Calculated properties

At the HSE06 ΔSCF on r2SCAN geometries level, Al on Ge's site next to Sb on Ge's site in diamond-cubic Ge [Fd-3m] (at the measured lattice, charge 0, atom: Sb with 3 Ge at 2.61 Å and 1 Al at 2.63 Å, part of the defect) (remark: such values missed their lab check, which had only other elements; one k-point can split like atoms by about 0.3 eV) shows a core-level Sb 3d binding-energy shift (relative to Sb on Ge's site at charge +1) of -0.48 eV.